Computed values

Crystal & System & Functional & Remark & Pair binding energy for S_O[4+] + Y_Hf[-] -> (S_O-Y_Hf)[3+] (energy released on pairing) [eV] & Pair binding energy for S_O[2+] + Y_Hf[-] -> (S_O-Y_Hf)[+] (energy released on pairing) [eV] & Pair binding energy for S_O[0] + Y_Hf[-] -> (S_O-Y_Hf)[-] (energy released on pairing) [eV] \\
\hline
m-hafnium oxide & S_O-Y_Hf & PBE0 & a level of S_O–Y_Hf may be missing & 1.20 & 0.75 & 0.23 \\